* Zr4Ag (I4/mmm), neutral C interstitial, 25-atom cell: DFT-PBEsol mean density of states in a window of roughly ±0.4 eV centred on E_F 0.936 states/eV per atom
* FeCo2Ga (Fm-3m), W substituting for Ga, 1 in 8: DFT-PBEsol mean density of states in a window of roughly ±0.4 eV centred on E_F 0.675 states/eV per atom, spin polarisation of the electronic states near the Fermi level -38.18 %, cell spin magnetic moment 41.44 μ_B, maximum site-projected spin moment 2.816 μ_B
* MoSi2-type Ti2Pd (I4/mmm), V substituting for Pd, 1 in 9: DFT-PBEsol mean density of states in a window of roughly ±0.4 eV centred on E_F 0.916 states/eV per atom, spin polarisation of the electronic states near the Fermi level -4.58 %, cell spin magnetic moment 1.32 μ_B, maximum site-projected spin moment 0.786 μ_B
* PtAu2Zn (I-4m2): HSEsol mean density of states in a window of roughly ±0.4 eV centred on E_F 0.212 states/eV per atom
* intermetallic TiCoNiAl (F4̄3m, #216), substitutional Au on the Co site, 1-in-8 replacement: DFT-r2SCAN (remark: doubtful: a missing or small moment may come from starting with too little spin, or none) mean density of states in a window of roughly ±0.4 eV centred on E_F 0.816 states/eV per atom
* Ti5Mo3Al4N4 (P3m1): DFT-PBEsol mean density of states in a window of roughly ±0.4 eV centred on E_F 0.538 states/eV per atom, Hill shear modulus 119.9 GPa, Hill-averaged Young's modulus 293.9 GPa, single-crystal elastic constant C11 314.4 GPa, single-crystal elastic constant C12 75.51 GPa, single-crystal elastic constant C13 127.5 GPa
* lanthanum tin oxide La₅Sn₃O (P6₃/mcm, #193), substitutional C on the O site, 1-in-4 replacement: DFT-HSE06 mean density of states in a window of roughly ±0.4 eV centred on E_F 0.359 states/eV per atom
* Z phase (CrNbN), substitutional Al on the Cr site, 1-in-8 replacement: HISS mean density of states in a window of roughly ±0.4 eV centred on E_F 0.207 states/eV per atom
* intermetallic BaZn₂Bi₂ (I4/mmm, #139): DFT-r2SCAN mean density of states in a window of roughly ±0.4 eV centred on E_F 0.227 states/eV per atom
* W₂Si₁₄GeC₁₅ (Cm, #8): r²SCAN+SOC mean density of states in a window of roughly ±0.4 eV centred on E_F 0.151 states/eV per atom
* intermetallic Ti₇Bi (I4/mmm, #139), neutral Ti vacancy (next to 4 Bi and 8 Ti), calculated in a cell of 32 atoms: DFT-HSE06 mean density of states in a window of roughly ±0.4 eV centred on E_F 0.828 states/eV per atom
* intermetallic Mg₄Au₃Bi (R3̄m, #166): DFT-HSE06 mean density of states in a window of roughly ±0.4 eV centred on E_F 0.242 states/eV per atom
* barium platinum bismuth oxide BaPtBiO₆ (P312, #149): r²SCAN+D3(BJ)-ATM mean density of states in a window of roughly ±0.4 eV centred on E_F 0.619 states/eV per atom
* strontium gallium germanide Sr₄Ga₃Ge (Pmm2, #25), neutral antisite Ga on the Ge sublattice, calculated in a cell of 32 atoms: DFT-r2SCAN mean density of states in a window of roughly ±0.4 eV centred on E_F 0.645 states/eV per atom
* GaIn₅P₂Sb₄ (P1, #1), substitutional Cd on the In site (site 3 of 5), 1-in-10 replacement: r²SCAN-L mean density of states in a window of roughly ±0.4 eV centred on E_F 0.193 states/eV per atom
* TiHfW₂Si₂Ge₆ (C2, #5): LDA (VWN) mean density of states in a window of roughly ±0.4 eV centred on E_F 0.368 states/eV per atom